| formula | system | method | remark | transition level ε(0/−1) measured down from the CBM [eV] | transition level ε(−1/−2) measured down from the CBM [eV] | transition level ε(0/−2) measured from the VBM [eV] | transition level ε(0/−1) measured from the VBM [eV] | transition level ε(−1/−2) measured from the VBM [eV] |
|---|---|---|---|---|---|---|---|---|
| interstitial oxygen in amorphous InGaZnO4 | at a site where it rests at charge 0 as a peroxide ion, with O bonded to In at 2.15 Å, Ga at 2.20 Å, In at 2.30 Å, and O bonded to Ga at 1.95 Å, Zn at 2.13 Å | HSE06 (relaxed in HSE06) | a learned potential made the glass; not checked against measurements, and a related check on crystals missed; one site in one model; includes a lasting rearrangement of the glass | 0.04 | 1.44 | 1.70 | 2.40 | 1.01 |